Simulation summary

formula, symmetry, system, functional, result
Cu, Fm-3m, "adsorbed atomic H on the (111) surface, unreconstructed, with the B step (close-packed, with a triangular microfacet), on the vicinal (332) surface with terraces 11.7 Å wide, one H per 7.6 Å of step, with H at the step, in an fcc hollow, bonded to 2 Cu of the terrace and 1 Cu of the step's foot", DFT (PBEsol), vertical distance above the unrelaxed step edge -1.10 Å; in-plane offset Δx from the unrelaxed step edge in the step-down direction 2.30 Å; closest H-Cu contact 1.71 Å
Mo, "Im-3m, no. 229", "Sn solute atom at the (110) surface, substitutional Sn on a step-edge Mo site of unreconstructed vicinal (5 4 -1), 11.5 Å wide terraces, one Sn every 8.1 Å along the [1-11] step direction", DFT (PBEsol), vertical distance above the unrelaxed step edge 0.22 Å; in-plane offset Δx from the unrelaxed step edge in the step-down direction 0.10 Å; closest Sn-Mo contact 2.77 Å
Ru, "P6_3/mmc, no. 194", "Al solute atom at the (0001) surface, unreconstructed vicinal (01-19) surface with alternating A and B steps, mean terrace width 10.5 Å, Al substituting for an edge Ru atom of the close-packed B step (triangular microfacet), one Al per 8.1 Å of step length", DFT (PBEsol), vertical distance above the unrelaxed step edge -0.03 Å; in-plane offset Δx from the unrelaxed step edge in the step-down direction -0.07 Å; closest Al-Ru contact 2.62 Å
Ni, "Fm-3m, no. 225", "atomic O_ads on the (111) face, O at the A-type step, bound to 2 step-edge and 2 step-foot Ni atoms, unreconstructed vicinal (557) surface, terrace width 12.0 Å, one O per 7.3 Å of step length", DFT (PBEsol), vertical distance above the unrelaxed step edge -0.32 Å; in-plane offset Δx from the unrelaxed step edge in the step-down direction 1.29 Å; closest O-Ni contact 1.87 Å